Computed values

Task: estimate the PBEsol on HSE06 geometries result for a zirconium–fluorine defect pair (Zr_La–F_O) in hexagonal La2O3 (P-3m1, trigonal) (charge +1, spin 1/2, on the O site with 6 La at a mean 2.73 Å, about C1 symmetry, nucleus: La with 7 O at 2.34 to 2.78 Å, 6.39 Å from the atom with the most spin) (remark: hardly checked against measurements for such a metal; the isotropic part lacks core polarization).
Answer: isotropic HFCC for lanthanum-139 14.2 MHz and ¹³⁹La dipolar hyperfine term A_dip (A∥ = A_iso + 2A_dip) -0.29 MHz